Simulation summary

* ZrVS4, 2D form: PBEsol density of states within about 0.2 eV of the Fermi level 0.559 states/eV per atom, spin polarisation near the Fermi level 91.17 %, largest spin moment on one atom 0.967 μB